Simulation summary

r²SCAN+rVV10 run on hafnium indium nitride (Hf3InN) [No. 63] finished: elongation of the Wulff shape = 1.01, flatness of the Wulff construction = 1.063, surface area fraction of the dominant form on the equilibrium crystal shape = 28 %, average surface energy of the equilibrium crystal shape = 2.13 J m⁻², formation energy at a particle size of 5 nm = -0.711 eV per atom, sphericity of the Wulff shape = 0.95
DFT (r2SCAN) run on dysprosium silver silicide (DyAgSi) [No. 189] finished: elongation of the Wulff shape = 1, flatness of the Wulff construction = 1.037, average surface energy of the equilibrium crystal shape = 1.37 J m⁻², formation energy at a particle size of 5 nm = -0.435 eV per atom, sphericity of the Wulff shape = 0.95
r²SCAN+rVV10 run on intermetallic Hf2CuGa3 [No. 8] finished: elongation of the Wulff shape = 1.03, flatness of the Wulff construction = 1.05, average surface energy of the equilibrium crystal shape = 1.94 J m⁻², formation energy at a particle size of 5 nm = -0.264 eV per atom, sphericity of the Wulff shape = 0.96
DFT (r2SCAN) run on L12-ordered CoPt3 finished: elongation of the Wulff shape = 1, flatness of the Wulff construction = 1, average surface energy of the equilibrium crystal shape = 1.836 J m⁻², formation energy at a particle size of 5 nm = 0.083 eV per atom, sphericity of the Wulff shape = 0.92
r²SCAN+rVV10 run on zirconium gold antimonide (Zr2AuSb3) [No. 115] finished: elongation of the Wulff shape = 1, flatness of the Wulff construction = 1.16, surface area fraction of the dominant form on the equilibrium crystal shape = 48 %, average surface energy of the equilibrium crystal shape = 1.13 J m⁻², formation energy at a particle size of 5 nm = -0.424 eV per atom, sphericity of the Wulff shape = 0.92
r²SCAN+rVV10 run on Y2PtZn16 [R3m] finished: elongation of the Wulff shape = 1, flatness of the Wulff construction = 1.032, average surface energy of the equilibrium crystal shape = 1.50 J m⁻², formation energy at a particle size of 5 nm = -0.174 eV per atom, sphericity of the Wulff shape = 0.98
r²SCAN+U run on double perovskite Sr2NiUO6 finished: elongation of the Wulff shape = 1.04, flatness of the Wulff construction = 1.02, surface area fraction of the dominant form on the equilibrium crystal shape = 25 %, average surface energy of the equilibrium crystal shape = 1.06 J m⁻², formation energy at a particle size of 5 nm = -2.906 eV per atom, sphericity of the Wulff shape = 0.94
r²SCAN+rVV10 run on cadmium arsenide (Cd3As2) [No. 206] finished: elongation of the Wulff shape = 1, flatness of the Wulff construction = 1, surface area fraction of the dominant form on the equilibrium crystal shape = 61 %, average surface energy of the equilibrium crystal shape = 0.542 J m⁻², formation energy at a particle size of 5 nm = -0.028 eV per atom, sphericity of the Wulff shape = 0.93
DFT (r2SCAN) run on InHf3N2 [P63/mmc] finished: elongation of the Wulff shape = 1.13, flatness of the Wulff construction = 1, surface area fraction of the dominant form on the equilibrium crystal shape = 51 %, average surface energy of the equilibrium crystal shape = 1.723 J m⁻², formation energy at a particle size of 5 nm = -1.165 eV per atom, sphericity of the Wulff shape = 0.94
DFT (r2SCAN) run on cadmium gold fluoride (CdAu2F8) [No. 124] finished: elongation of the Wulff shape = 1, flatness of the Wulff construction = 1.15, surface area fraction of the dominant form on the equilibrium crystal shape = 43 %, average surface energy of the equilibrium crystal shape = 0.327 J m⁻², formation energy at a particle size of 5 nm = -1.540 eV per atom, sphericity of the Wulff shape = 0.89
r²SCAN+rVV10 run on uranium gold antimonide (UAuSb2) [No. 129] finished: elongation of the Wulff shape = 1.05, flatness of the Wulff construction = 1, average surface energy of the equilibrium crystal shape = 1.04 J m⁻², formation energy at a particle size of 5 nm = -0.281 eV per atom, sphericity of the Wulff shape = 0.97, area fraction of {001} facets in the Wulff shape = 1.7 %
r²SCAN+rVV10 run on As1 Cu1 Ga2 Se2 [No. 119] finished: elongation of the Wulff shape = 1, flatness of the Wulff construction = 1.42, surface area fraction of the dominant form on the equilibrium crystal shape = 50 %, average surface energy of the equilibrium crystal shape = 0.63 J m⁻², formation energy at a particle size of 5 nm = -0.393 eV per atom, sphericity of the Wulff shape = 0.899
r²SCAN+rVV10 run on SrInF5 [C2/c] finished: elongation of the Wulff shape = 1.13, flatness of the Wulff construction = 1.09, surface area fraction of the dominant form on the equilibrium crystal shape = 21 %, average surface energy of the equilibrium crystal shape = 0.72 J m⁻², formation energy at a particle size of 5 nm = -3.435 eV per atom, sphericity of the Wulff shape = 0.93
r²SCAN+rVV10 run on Ag2 S3 Si1 [No. 14] finished: elongation of the Wulff shape = 1.2, flatness of the Wulff construction = 1.12, surface area fraction of the dominant form on the equilibrium crystal shape = 29 %, average surface energy of the equilibrium crystal shape = 0.452 J m⁻², formation energy at a particle size of 5 nm = -0.379 eV per atom, sphericity of the Wulff shape = 0.91
DFT (r2SCAN) run on HfSiO4 [I41/amd] finished: elongation of the Wulff shape = 1.447, flatness of the Wulff construction = 1, surface area fraction of the dominant form on the equilibrium crystal shape = 54 %, average surface energy of the equilibrium crystal shape = 1.42 J m⁻², formation energy at a particle size of 5 nm = -3.341 eV per atom, sphericity of the Wulff shape = 0.89
DFT (r2SCAN) run on WC-type VN finished: elongation of the Wulff shape = 1.09, flatness of the Wulff construction = 1, average surface energy of the equilibrium crystal shape = 3.33 J m⁻², formation energy at a particle size of 5 nm = -1.135 eV per atom, sphericity of the Wulff shape = 0.96